Simulation summary

Compound; Symmetry; System; Method; Remark; Result
SiHN(CH₃)₂* → N(CH₃)₂* + SiH* on Si-terminated PtSi(011) (lattice parameters b < a < c); -; -; harmonic transition-state theory on rev-vdW-DF2; this method missed its lab check on barriers; "log10 kf(200 °C) in s⁻¹ 7.7; log10 kf(300 °C) in s⁻¹ 8.7; log10 kf(400 °C) in s⁻¹ 9.4; log10 of the reverse rate constant in s⁻¹ at 300 °C, per site at unit coverages 7.5"
CdTe; F4̄3m; APB on (110), 31 Å between successive planar defects, 2% biaxial in-plane compression, following lateral sliding out of the ideal configuration; r²SCAN; not checked against measurements; "calculated BGN 0.570 eV; valence-band offset relative to the perfect crystal (positive when the edge is higher) 0.297 eV; conduction band minimum relative to that of the pristine bulk -0.273 eV"